Calculated properties

Q: What does HSE06 on r²SCAN geometries give for hexagonal SiC (4H, P6₃mc) with 1.3×10²¹ N atoms/cm³ occupying 2.78% of the Si positions (periodically repeated neutral dopants, k site coordinated by 4 C, r2SCAN lattice constants of the pristine host, site symmetry m, no SOC) (remark: not checked against measurements; another form is close in energy, and other methods may prefer it; the valence band edge is ill-defined)?
A: The shift on doping of the lowest level into which the valence band edge splits (minority spin) is -0.341 eV, the spectral weight of the lowest level into which the valence band edge splits (minority spin) is 17 %, the shift on doping of the second-lowest level into which the valence band edge splits (minority spin) is 0.001 eV, the spectral weight of the second-lowest level into which the valence band edge splits (minority spin) is 48 %, the shift on doping of the third-lowest level into which the valence band edge splits (minority spin) is 0.671 eV and the spectral weight of the third-lowest level into which the valence band edge splits (minority spin) is 23 %.

Task: estimate the PBEsol result for the surface step with line direction [010] on the (100) plane of molybdenum [Im3̄m, No. 229] (stepped (301) face without reconstruction, monolayer steps, 4.7 Å terrace width, 13-coordinate Mo atom counting bonds up to 3.25 Å).
Answer: outward displacement from the bulk site (normal to the vicinal surface) 0.03 Å, mean change in its bond lengths from the bulk -0.5 % and centre of its occupied d states (relative to the Fermi level) -2.90 eV

Task: estimate the LDA result for a parallel bilayer of WS2 in AbA BcB stacking (at +2% biaxial strain, sites lettered from the bottom, anions in capitals) (remark: not checked against measurements).
Answer: calculated band gap 0.96 eV

Task: estimate the rev-vdW-DF2//r²SCAN+rVV10 result for the reaction OH(surface) + 1/2 Cl2(g) → Cl(surface) + 1/2 O2(g) + 1/2 H2(g) on rearranged variant of OH/a-Al₂O₃ after 0.9 Cl-for-OH substitutions per nm² (1.11 nm² slab cell) (remark: not checked against measurements; one patch of a glass that a learned potential made).
Answer: mean reaction energy (from zero up to this coverage) 1.23 eV

Q: What does harmonic transition-state theory on rev-vdW-DF2 give for the reaction CH2CHC(O)CHCCHC* → CHCHC(O)CHCCHC* + H* on Ru(0001) (remark: this method missed its lab check on barriers)?
A: The log10 of the forward rate constant in s⁻¹ (200 °C) is 10.2, the log10 of the forward rate constant in s⁻¹ (300 °C) is 10.7, the log10 of the forward rate constant in s⁻¹ (400 °C) is 11.1 and the log10 of the backward rate constant in s⁻¹ (300 °C, per site at unit coverages) is 7.4.

Task: estimate the ωB97M-V//ωB97X-D3(BJ) result for gaseous Ti(OtBu)3⁻ (anion of: tris(tert-butoxo)titanium).
Answer: ground-state spin multiplicity 1

Q: What does PBE0-D3(BJ)//ωB97X-D3(BJ) give for gaseous SiF2(OSiMe3) (name: difluoro(trimethylsiloxo)silicon) (remark: not checked against measurements)?
A: The vertical ionization energy is 9.17 eV, the adiabatic ionization energy (the cation is rearranged) is 5.98 eV, the vertical electron affinity is 1.01 eV, the adiabatic electron affinity is 1.93 eV and the anion vertical detachment energy is 2.96 eV.

Q: What does harmonic transition-state theory on optB88-vdW//rev-vdW-DF2 give for the reaction Al(CH3CH(CH2)CH3)2(dmap)* → Al(CH3CH(CH2)CH3)(dmap)* + CH3CH(CH2)CH3* on Al-terminated θ-CuAl2(001) (dmap: 1-dimethylamino-2-propoxide) (remark: the same calculation in rev-vdW-DF2 missed its lab check on barriers)?
A: The log10 of the forward rate constant in s⁻¹ (200 °C) is 2.6, the log10 of the forward rate constant in s⁻¹ (300 °C) is 4.4, the log10 of the forward rate constant in s⁻¹ (400 °C) is 5.6, the log10 of the backward rate constant in s⁻¹ (300 °C, per site at unit coverages) is 1.3 and the log10 of the reaction probability per collision from the gas (300 °C) is 0.0.

Q: What does rev-vdW-DF2 on r²SCAN+rVV10 geometries give for the reaction Si-CH3 + H2O → Si-OH + CH4 of one molecule with one Si-CH3 bond in organosilica glass (SiCOH) with Si:CH3 = 3:2 (model composition Si₂₇C₁₈O₄₅H₅₄) (at one 1.83 Å Si–C linkage selected for a low-energy saddle point, target Si bonded to 3 O and 1 C, leaving C to 3 H and 1 Si, with Si–C–X angles of 110°, 111° and 113°) (remark: the same calculation in r2SCAN+rVV10 missed its lab check on reaction energies; the glass is a bond-switching model)?
A: The reaction energy (from the free gas and the empty glass, with the by-product removed to the gas, negative if favourable) is -1.20 eV.

Task: estimate the harmonic transition-state theory on r²SCAN+rVV10//rev-vdW-DF2 result for Rh(CH₂CHCH₂)(CH₂CHCH)(ads) → Rh(CH₂CHCH₂)(ads) + CH₂CHCH(ads) on Rh(111) (remark: the same calculation in rev-vdW-DF2 missed its lab check on barriers; the saddle has no imaginary mode on a rigid slab; the slab's lower magnetic state isn't used).
Answer: log10 of the forward rate constant in s⁻¹ (200 °C) 8.5, log10 of the forward rate constant in s⁻¹ (300 °C) 9.4, log10 of the forward rate constant in s⁻¹ (400 °C) 10.0 and log10 of the backward rate constant in s⁻¹ (300 °C, per site at unit coverages) 12.5

Task: estimate the rev-vdW-DF2 result for the reaction IrO(CH2CHCHCH2)* → IrO* + CH2CHCHCH2* on Ir(211) (remark: this method puts whole depositions too far uphill).
Answer: reaction energy (each species adsorbed separately) -0.78 eV

Task: estimate the HSE06 result for substitutional nickel on the tantalum site in orthorhombic tantalum(V) nitride (8f Wyckoff site, 6 N neighbours, mean distance 2.09 Å) (remark: less sure for a partly filled d or f shell; this method missed its lab check).
Answer: transition level above valence band (-1/-2) 0.65 eV, transition level below conduction band (-1/-2) 1.62 eV, transition level above valence band (-2/-3) 1.03 eV and transition level below conduction band (-2/-3) 1.24 eV

Q: What does RPBE ΔSCF on r²SCAN+rVV10 geometries give for a surface Cu atom (bonded to 9 Cu, and to I of the adsorbate; level with the adsorbate-free surface's top heavy atom; one of 3 alike) beside reacted HI (split into I (on Cu) and H (on Cu)) on pristine Cu(111) (adsorbate coverage of 1.14 per nm²) (remark: its lab check passed, but had no case like this; other products may be lower)?
A: The core-level Cu 2p3/2 binding energy (from the Fermi level, calibrated to one measured line) is 932.70 eV and the core-level Cu 2p3/2 binding-energy shift (relative to the substrate's own line) is -0.11 eV.

Q: What does ωB97M-V//ωB97X-D3(BJ) give for gaseous VO(NH2) (name: amidooxovanadium) (remark: not checked against measurements; spin-contaminated)?
A: The vertical ionization energy is 8.06 eV.

Task: estimate the HSE06+D3(BJ)//r²SCAN+rVV10 result for Ag_6/Si(100)-p(2×2), clean, asymmetric dimers (non-reacted adsorption configuration) (remark: the same calculation in r2SCAN+rVV10 missed its lab check).
Answer: energy of the heaped or upright form less the flat-lying form 0.99 eV

Task: estimate the scalar-relativistic r²SCAN result for a pair of neutral In and Cs atoms in vacuum (positive sign corresponds to δ+ on Cs, lowest electronic state obtained).
Answer: dipole moment (1.4 Å apart) 6.08 D, dipole moment (1.5 Å apart) 6.43 D, dipole moment (1.6 Å apart) 6.68 D, dipole moment (1.8 Å apart) 6.94 D, dipole moment (2 Å apart) 7.03 D and dipole moment (2.2 Å apart) 7.10 D

Task: estimate the r2SCAN result for substitutional technetium on the gallium site in zinc-blende gallium phosphide [F4̄3m, No. 216] (net spin moment: 0 μB for charge 0, 1 μB for charge -1) (remark: such values missed their lab check).
Answer: emission width at 0 K (electron capture at charge 0) 0.14 eV and emission width at 0 K (hole capture at charge -1) 0.14 eV

Q: What does rev-vdW-DF2 give for the dissociation step *CH₂C → *CH₂ + *C on the (111) facet of Ni?
A: The C-C distance in the transition state (breaking bond) is 2.01 Å, the magnitude of the transition state's imaginary frequency (rigid slab) is 409 cm-1, the net Bader charge on the adsorbate in the transition state is -0.72 e and the zero-point correction to the forward barrier is -0.11 eV.

Task: estimate the LDA result for polar orthorhombic (Pca21) HfO2 with Mn on 3.12% of the cation sites and compensating vacancies on 1.56% of the O sites (stress-free, one quasi-random Hf31MnO63 cell) (remark: not checked against measurements).
Answer: Hill bulk modulus 230 GPa and Hill shear modulus 112 GPa

Q: What does LAK on r²SCAN geometries give for an O atom (neighbours Zn at 1.91 Å (which has 4 O), Zn at 1.92 Å (3 O), Zn at 2.12 Å (5 O), Zn at 2.15 Å (5 O); 3.43 Å from the defect) at an O vacancy (charge +1; the missing O was bonded to 1 In and 3 Zn; nearest metals Zn at 1.9 Å, Zn at 2.0 Å, Zn at 2.4 Å, In at 2.6 Å and Zn at 3.1 Å) in a-In-Zn-O (cation ratio In:Zn = 1:3) (remark: a learned potential made the glass; it may ionize in a larger cell; this form is never the stable one in HSE06)?
A: The net s spin on the atom (in its PAW sphere) is 0.002 electrons and the net p spin on the atom (in its PAW sphere) is 0.034 electrons.

Task: estimate the r2SCAN result for the complex formed by a hydrogen interstitial defect and a hydrogen interstitial defect in β-gallium oxide [C2/m, No. 12] (charge 0, Cs symmetry, local vibrational mode: the highest of 4, mainly a stretch of H-H) (remark: the structure may be metastable in r2SCAN).
Answer: isotope shift of the harmonic wavenumber (D in place of H at both of the defect's H) -1285.1 cm-1 and harmonic H/D wavenumber ratio (D in place of H at both of the defect's H) 1.414

Task: estimate the transition-state theory on r²SCAN+rVV10 result for the reaction O-H* + Hf(NMe2)4 → O-Hf(NMe2)3* + HNMe2 (Hf(NMe2)4 = tetrakis(dimethylamido)hafnium) at a full inhibitor layer of hexanethiol (bound by HexSH + OH* → C6H13S* + H2O; 4.2 per nm²), less one molecule per cell, on amorphous HfO₂ surface with an OH density of 6.7 nm⁻² (lateral cell area 1.19 nm², under 10 Pa of gas) (remark: not checked against measurements; an unconfirmed saddle; one patch of a glass that a learned potential made; with estimated vibrations).
Answer: log10 of the prefactor of the reaction from the adsorbed state in s⁻¹ (250 °C) 9.6 and log10 of the rate constant of the reaction from the adsorbed state in s⁻¹ (250 °C) -2.4

Q: What does LAK on r²SCAN geometries give for an In atom (bonded to 6 O; 3.53 Å from the defect) at interstitial H (charge +1; as a hydroxyl; nearest metals Zn at 2.4 Å, In at 2.4 Å, In at 2.7 Å, In at 2.8 Å and In at 3.0 Å) in amorphous indium gallium zinc oxide with an atomic ratio of In:Ga:Zn = 4:2:3 (remark: such values missed their lab check, which had only other elements; a learned potential made the glass)?
A: The quadrupole coupling C_Q of ¹¹⁵In is -172 MHz.

Task: estimate the r2SCAN result for substitutional copper on the ruthenium site in ruthenium aluminide [Pm3̄m, No. 221] (remark: not checked against measurements).
Answer: solution energy (against bulk Cu and bulk Ru) 0.20 eV